Computed values

the reactant complex of the gas-phase oxidative addition IrCl(CO)2 + CH3CH2I → Ir(C2H5)ClI(CO)2, singlet / ωB97X-D3(BJ) / interatomic distance R(C-I) for the bond cleaved during the reaction: 2.13 Å / Mayer bond order of the C–I bond broken in the reaction: 0.99 / distance between the Ir and C atoms that become bonded in the reaction: 3.80 Å / Ir–C Mayer BO (bond made in the reaction): 0.00 / distance between the Ir and I atoms that become bonded in the reaction: 2.66 Å / Ir–I Mayer BO (bond made in the reaction): 0.49